Calculated properties

compound	symmetry	case	theory	result	measured
C2 Hf1 Nb1	R3m	-	r2SCAN meta-GGA	ΔH$_f$ -0.62 eV atom⁻¹	-
YBiO4	P2/c	-	HSE06 hybrid DFT	computed E$_g$^dir 2.21 eV; computed band-gap energy (incl. SOC) 2.19 eV	-
Ba2 Be1 N2	C2/m	-	r2SCAN meta-GGA	total magnetic moment per atom 0.00 μB per atom	-
Hg4 Mn1 Se1 Te4	I$\bar{4}$	-	DFT (PBEsol)	ΔH$_f$ -0.11 eV atom⁻¹	-
In2 N4 Si1 Zn1	I$\bar{4}$2m	-	HSE06 hybrid DFT	computed bandgap energy 2.12 eV	-
zincblende magnesium sulfide	-	(110) surface plane	r2SCAN meta-GGA	IP 6.59 eV	-
Ag10 Al2 Ca1	Fmmm	(011) surface plane	RPBE	oxygen adsorption energy calculated with the RPBE functional -0.955 eV; OOH adsorption energy (RPBE) 2.57 eV; E$_{ads}$(O) − E$_{ads}$(OOH) (RPBE) -3.53 eV	-
monoclinic barium orthotitanate	-	-	r²SCAN+rVV10	D$_{calc}$ 5.24 g cm⁻³; formation energy ΔE$_{cp}$ relative to the most competing phases 7 meV atom⁻¹; energy of cohesion 6.29 eV atom⁻¹	density 5.3 g/cm³ (pycnometric)